Computed values

compound & symmetry & case & functional & volume [Å3/atom] \\
\hline
BrCl2Li2Rb & Immm & under uniaxial strain of -1.6% in the [010] direction & PBEsol & 23.7 \\